Simulation summary

InPd4BiSb2 [Imm2] / vdW-DF-cx (remark: doubtful: it includes the strain energy of another functional's geometry) / enthalpy of mixing ΔH_mix from the Imm2 end members InPd4Sb3 and InPd4Bi3: 4.208 meV/atom